Simulation summary

| formula | space group | case | functional | result | experimental value |
|---|---|---|---|---|---|
| Ga3AlN4 | Pm | -2.25% biaxial strain in the (001) plane | DFT-PBEsol | a-axis length 5.027 Å; b 3.094 Å; c 5.563 Å; theoretical density 5.608 g/cc; nearest-neighbor distance averaged over all atoms 1.901 Å; shortest Ga–X distance (X in the first shell) 1.918 Å | - |
| wurtzite CdS | P63mc | - | PBE+D3(BJ) | a-axis length 4.149 Å; c 6.758 Å; theoretical density 4.763 g/cc; nearest-neighbor distance averaged over all atoms 2.537 Å; min. NN distance for Cd 2.537 Å | a = 4.137, c = 6.716 Å (300 K), density 4.826 g/cm³ (hexagonal, single crystal, 298 K) |
| tetragonal GdLaCu4Sn4 | P4mm | - | PBE+U | a-axis length 4.466 Å; c 10.76 Å | - |
| orthorhombic scandium orthotantalate | Cmc2_1 | - | DFT-r2SCAN | a-axis length 3.734 Å; b 15.64 Å; c 5.219 Å; theoretical density 6.317 g/cc; nearest-neighbor distance averaged over all atoms 1.957 Å; shortest Sc–X distance (X in the first shell) 2.076 Å | - |
| elemental gallium-II | I-43d | [111] axis strained uniaxially by +1.6% | DFT-r2SCAN | a-axis length 5.987 Å; theoretical density 6.476 g/cc; nearest-neighbor distance averaged over all atoms 2.784 Å; shortest Ga–X distance (X in the first shell) 2.784 Å; distance from gallium to the furthest atom in its first coordination sphere 2.829 Å; mean lateral strain ε_lat -0.607 % | unstrained Ga (Cmce): density 5.904 g/cm³ (near STP) |
| tetragonal PtFe6Ge2O9 | I-42m | - | PBE+U | a-axis length 7.041 Å; c 10.05 Å | - |
| Pt2PdNiSi4 | Pm | +1% biaxial strain in the (001) plane | DFT-PBEsol | a-axis length 5.495 Å; b 3.544 Å; c 5.830 Å; theoretical density 9.764 g/cc; nearest-neighbor distance averaged over all atoms 2.374 Å; shortest Si–X distance (X in the first shell) 2.339 Å | - |
| tetragonal Bi2RuVO6 | P4/mmm | P = 12 GPa | DFT-PBEsol | a-axis length 5.359 Å; c 3.896 Å; theoretical density 9.884 g/cc; nearest-neighbor distance averaged over all atoms 2.047 Å; shortest Bi–X distance (X in the first shell) 2.679 Å; distance from bismuth to the furthest atom in its first coordination sphere 2.718 Å | - |
| hexagonal MnNiP | P-62m | - | DFT-PBEsol | a-axis length 5.783 Å; c 3.401 Å; theoretical density 7.313 g/cc; nearest-neighbor distance averaged over all atoms 2.234 Å; shortest Ni–X distance (X in the first shell) 2.181 Å; distance from nickel to the furthest atom in its first coordination sphere 2.259 Å | - |
| CdSnMoO6 | P312 | - | DFT-r2SCAN | a-axis length 5.292 Å; c 4.753 Å; theoretical density 6.093 g/cc; nearest-neighbor distance averaged over all atoms 1.989 Å | - |
| monoclinic potassium hexachloroniobate(V) | P2_1 | - | PBE+D3(BJ) | a-axis length 6.729 Å; b 10.25 Å; c 6.729 Å; theoretical density 2.467 g/cc; nearest-neighbor distance averaged over all atoms 2.474 Å; β (conventional cell) 90.02 ° | - |
| trigonal HgZnS2 | P3m1 | biaxial ε∥ = -1%, (11-20) plane | DFT-PBEsol | a-axis length 3.930 Å; c 6.513 Å; theoretical density 6.228 g/cc; nearest-neighbor distance averaged over all atoms 2.368 Å; shortest Zn–X distance (X in the first shell) 2.303 Å; distance from zinc to the furthest atom in its first coordination sphere 2.381 Å | - |
| orthorhombic MoReS2Te2 | Imm2 | biaxial ε∥ = +1.2%, (001) plane | DFT-r2SCAN | a-axis length 7.108 Å; b 7.435 Å; c 10.17 Å; theoretical density 7.433 g/cc; nearest-neighbor distance averaged over all atoms 2.497 Å; shortest Re–X distance (X in the first shell) 2.343 Å | - |
| rhombohedral TaNbC2 | R-3m | - | DFT-PBEsol | a-axis length 3.142 Å; c 15.41 Å; theoretical density 11.26 g/cc; nearest-neighbor distance averaged over all atoms 2.219 Å | - |
| orthorhombic In2Ga3P2As3 | Imm2 | [001] axis strained uniaxially by -1.5% | DFT-PBEsol | a-axis length 4.063 Å; b 4.084 Å; c 28.42 Å; theoretical density 5.110 g/cc; nearest-neighbor distance averaged over all atoms 2.446 Å; shortest Ga–X distance (X in the first shell) 2.394 Å | - |
| hexagonal In2MnFeO6 | P-6m2 | - | DFT-PBE | a-axis length 3.392 Å; c 12.19 Å; theoretical density 5.967 g/cc; nearest-neighbor distance averaged over all atoms 2.018 Å; shortest O–X distance (X in the first shell) 1.921 Å; distance from oxygen to the furthest atom in its first coordination sphere 2.203 Å | - |